Computed values

crystal	symmetry	case	theory	remark	result
AlSi2SnY2	No. 12	-	revPBE	-	near-Fermi-level density of states (DOS, window half-width ≈ 0.2 eV) 0.394 states/eV per atom
CdS (11-20) surface	No. 194	3.8 Å thick film	r²SCAN+D3(BJ)	doubtful: it includes the strain energy of another functional's geometry	specific surface energy 0.4 J m⁻²
Bi4Te2Se	R-3m	(11-20) surface, 11.0 Å film	HSE06	-	computed electronic band gap 0.0 eV
CdSb2Sn	-	(11-20) film, ~7 Å thick, indexed on the ordered crystal's axes	PBE	doubtful: the k-mesh, or the interpolation on it, may be too coarse	near-Fermi-level density of states (DOS, window half-width ≈ 0.2 eV) 0.547 states/eV per atom
Cl8CuFeLi4	No. 12	zinc-on-lithium substitution (Zn_Li) (site 2 of 2), 1 in every 8 substituted	HSE06	-	total spin magnetic moment of the cell 9 Bohr magnetons; largest atomic spin magnetic moment 3.545 Bohr magnetons
rock-salt CdO (001) surface	-	16.5 Å thick film	PBEsol	doubtful	vacuum work function 5.0 eV
Pb4SSe2Te	No. 139	-	PBEsol	-	VRH shear modulus G 28.62 GPa; modulus of elasticity (Hill average) 72.51 GPa; maximum phonon frequency at Γ (simulation cell) 182.5 1/cm; Poisson's ratio from the Hill-averaged bulk and shear moduli 0.267; vL (polycrystal) 3.319 km s⁻¹; aggregate shear-wave velocity VS 1.871 km s⁻¹
O3Sc2 (10-11) surface	No. 167	4.4 Å thick film	PBEsol	-	mean distance to the closest neighbouring atom 1.990 angstrom; distance between the top and bottom atomic planes of the slab 2.763 angstrom; smallest interatomic separation 1.956 angstrom
α-Ge2Mo (100) surface	-	9.5 Å thick film	PBE	-	near-Fermi-level density of states (DOS, window half-width ≈ 0.2 eV) 0.568 states/eV per atom
ordered W0.25Mo0.75N	No. 164	-	r2SCAN	-	near-Fermi-level density of states (DOS, window half-width ≈ 0.4 eV) 0.354 states/eV per atom
Al2As5GaIn2	No. 5	-	HSE06@PBE	-	computed electronic band gap 1.4 eV
Sb3ScTe6	No. 8	neutral vacancy on the tellurium sublattice (V_Te) (site 4 of 6), 30-atom cell, chemical potentials of the pure elements	PET-OMat-S+D3(BJ) (machine-learned potential)	-	formation enthalpy 1.4 eV